Calculated properties

With PET-OMat-S (machine-learned potential), we obtain for monoclinic Sc2SiGeO7 in Cm (-2.25% biaxial strain in the (001) plane) a V/N of 12 Å³/atom.

With DFT-PBEsol, we obtain for tetragonal Mg-Cd-Zn-Sn compound Mg5CdZn4Sn2 in I4/mmm an electronic density of states near the Fermi level (within about 0.4 eV) of 0.366 states/eV per atom and a maximum zone-centre vibrational frequency of the computational cell of 250.8 1/cm.